Simulation summary

compound; space group; theory; result
GdPtSbO6; P312; r²SCAN; "5s orbital population per Sb atom (occupied states) 0.7; antimony 5s band centre (filled states only, valence band top at zero) -8.27 eV; 5p orbital population per Sb atom (occupied states) 1.0; antimony 5p band centre (filled states only, valence band top at zero) -5.31 eV; 2p orbital population per O atom (occupied states) 4.9; oxygen 2p band centre (filled states only, valence band top at zero) -3.30 eV"
Ca2LaRuO6; Pc; r²SCAN; "5d orbital population per La atom (occupied states) 1.2; lanthanum 5d band centre (filled states only, valence band top at zero) -2.92 eV; 4f orbital population per La atom (occupied states) 0.2; lanthanum 4f band centre (filled states only, valence band top at zero) -1.99 eV; 4d orbital population per Ru atom (occupied states) 5.5; ruthenium 4d band centre (filled states only, valence band top at zero) -4.05 eV"
U3O8 (triuranium octoxide); Ama2; r2SCAN+U; "6d orbital population per U atom (occupied states) 1.5; uranium 6d band centre (filled states only, valence band top at zero) -4.11 eV; 5f orbital population per U atom (occupied states) 2.4; uranium 5f band centre (filled states only, valence band top at zero) -2.13 eV; 2p orbital population per O atom (occupied states) 4.5; oxygen 2p band centre (filled states only, valence band top at zero) -3.06 eV"
LiGdSn; P63mc; r²SCAN; "5d orbital population per Gd atom (occupied states) 2.1; occupied Gd 5d band center relative to the Fermi level -1.76 eV; 4f orbital population per Gd atom (occupied states) 7.0; occupied Gd 4f band center relative to the Fermi level -5.71 eV; 5s orbital population per Sn atom (occupied states) 1.4; occupied Sn 5s band center relative to the Fermi level -7.11 eV"
Y2RhIrAl; Imm2; r²SCAN; "3p orbital population per Al atom (occupied states) 2.1; occupied Al 3p band center relative to the Fermi level -3.22 eV"
Y3ZnAl2; P4/mmm; r²SCAN; "4d orbital population per Y atom (occupied states) 2.3; occupied Y 4d band center relative to the Fermi level -1.90 eV; 3d orbital population per Zn atom (occupied states) 9.9; occupied Zn 3d band center relative to the Fermi level -7.25 eV; 3p orbital population per Al atom (occupied states) 2.3; occupied Al 3p band center relative to the Fermi level -2.03 eV"
WMo14Cr; P4/mmm; r²SCAN; "5d orbital population per W atom (occupied states) 4.8; occupied W 5d band center relative to the Fermi level -3.06 eV; 4d orbital population per Mo atom (occupied states) 5.2; occupied Mo 4d band center relative to the Fermi level -2.97 eV; 3d orbital population per Cr atom (occupied states) 5.0; occupied Cr 3d band center relative to the Fermi level -2.21 eV"
Hf2TiAg; P4/mmm; r²SCAN; "5d orbital population per Hf atom (occupied states) 3.2; occupied Hf 5d band center relative to the Fermi level -1.57 eV; 3d orbital population per Ti atom (occupied states) 2.8; occupied Ti 3d band center relative to the Fermi level -1.26 eV; 4d orbital population per Ag atom (occupied states) 9.7; occupied Ag 4d band center relative to the Fermi level -5.47 eV"
InCrSe2; R3m; r²SCAN; "5s orbital population per In atom (occupied states) 1.7; occupied In 5s band center relative to the Fermi level -4.01 eV; 5p orbital population per In atom (occupied states) 1.1; 3d orbital population per Cr atom (occupied states) 4.7; occupied Cr 3d band center relative to the Fermi level -2.63 eV; 4p orbital population per Se atom (occupied states) 4.6"
Pd4GeP; Pnma; r²SCAN; "4d orbital population per Pd atom (occupied states) 9.2; occupied Pd 4d band center relative to the Fermi level -3.80 eV; 4s orbital population per Ge atom (occupied states) 1.4; occupied Ge 4s band center relative to the Fermi level -9.68 eV; 4p orbital population per Ge atom (occupied states) 2.7; occupied Ge 4p band center relative to the Fermi level -4.50 eV"
BaNbS4; C2/c; r2SCAN+rVV10; "5p orbital population per Ba atom (occupied states) 6.0; occupied Ba 5p band center relative to the Fermi level -13.21 eV; 4d orbital population per Nb atom (occupied states) 4.0; 3p orbital population per S atom (occupied states) 4.6; occupied S 3p band center relative to the Fermi level -3.49 eV"
NiPd2Pt; P4/mmm; r²SCAN; "3d orbital population per Ni atom (occupied states) 8.7; occupied Ni 3d band center relative to the Fermi level -2.17 eV; 4d orbital population per Pd atom (occupied states) 9.3; occupied Pd 4d band center relative to the Fermi level -3.03 eV; 5d orbital population per Pt atom (occupied states) 9.0; occupied Pt 5d band center relative to the Fermi level -2.89 eV"
Zr3Co3Ge3H2; P-62m; r²SCAN; "4d orbital population per Zr atom (occupied states) 3.1; occupied Zr 4d band center relative to the Fermi level -3.21 eV; 3d orbital population per Co atom (occupied states) 7.9; occupied Co 3d band center relative to the Fermi level -2.09 eV; 4s orbital population per Ge atom (occupied states) 1.4; occupied Ge 4s band center relative to the Fermi level -9.50 eV"
Y2RhPtGa4; Amm2; r²SCAN; "4s orbital population per Ga atom (occupied states) 1.1; occupied Ga 4s band center relative to the Fermi level -6.74 eV; 4p orbital population per Ga atom (occupied states) 2.2; occupied Ga 4p band center relative to the Fermi level -2.99 eV"
Cr2Ti3Sn(PO4)6; P1; r2SCAN+U; "5p orbital population per Sn atom (occupied states) 0.9; tin 5p band centre (filled states only, valence band top at zero) -8.53 eV; 3p orbital population per P atom (occupied states) 1.0; phosphorus 3p band centre (filled states only, valence band top at zero) -7.82 eV; 2p orbital population per O atom (occupied states) 5.0; oxygen 2p band centre (filled states only, valence band top at zero) -5.56 eV"
Ba3Fe3NbSi2O14; P321; r2SCAN+U; "5p orbital population per Ba atom (occupied states) 5.9; barium 5p band centre (filled states only, valence band top at zero) -10.23 eV; 3d orbital population per Fe atom (occupied states) 5.7; iron 3d band centre (filled states only, valence band top at zero) -5.16 eV; 4d orbital population per Nb atom (occupied states) 2.5; niobium 4d band centre (filled states only, valence band top at zero) -3.45 eV"
Cs2CdCrCl6; I4/mmm; r2SCAN+U+rVV10; "5p orbital population per Cs atom (occupied states) 6.0; cesium 5p band centre (filled states only, valence band top at zero) -7.94 eV; 4d orbital population per Cd atom (occupied states) 10; cadmium 4d band centre (filled states only, valence band top at zero) -8.88 eV; 3d orbital population per Cr atom (occupied states) 4.6; chromium 3d band centre (filled states only, valence band top at zero) -2.17 eV"
Mg2VBr6; C2/m; r2SCAN+U+rVV10; "3d orbital population per V atom (occupied states) 3.7; vanadium 3d band centre (filled states only, valence band top at zero) -0.70 eV; 4p orbital population per Br atom (occupied states) 5.6; bromine 4p band centre (filled states only, valence band top at zero) -2.97 eV"
SnP2O6 (tin(II) metaphosphate); Cc; r²SCAN; "2p orbital population per O atom (occupied states) 4.9; oxygen 2p band centre (filled states only, valence band top at zero) -4.05 eV"
LuRh3C; Pm-3m; r²SCAN; "2p orbital population per C atom (occupied states) 3.1; occupied C 2p band center relative to the Fermi level -6.07 eV"
Pb4(CO3)Cl6·H2O; P21/m; r2SCAN+rVV10; "6s orbital population per Pb atom (occupied states) 2.0; lead 6s band centre (filled states only, valence band top at zero) -5.51 eV; 6p orbital population per Pb atom (occupied states) 0.9; lead 6p band centre (filled states only, valence band top at zero) -2.66 eV; 1s orbital population per H atom (occupied states) 0.4; hydrogen 1s band centre (filled states only, valence band top at zero) -7.34 eV"
Mg6Ag2Zn; Immm; r²SCAN; "4d orbital population per Ag atom (occupied states) 9.9; occupied Ag 4d band center relative to the Fermi level -5.68 eV; 3d orbital population per Zn atom (occupied states) 10; occupied Zn 3d band center relative to the Fermi level -7.55 eV"
Ti3CuZn12; P4/mmm; r²SCAN; "3d orbital population per Ti atom (occupied states) 3.5; occupied Ti 3d band center relative to the Fermi level -1.27 eV; 3d orbital population per Cu atom (occupied states) 9.8; occupied Cu 3d band center relative to the Fermi level -3.60 eV; 3d orbital population per Zn atom (occupied states) 10; occupied Zn 3d band center relative to the Fermi level -7.46 eV"
TiRuRhIr; Pmmm; r²SCAN; "5d orbital population per Ir atom (occupied states) 7.9; occupied Ir 5d band center relative to the Fermi level -3.23 eV"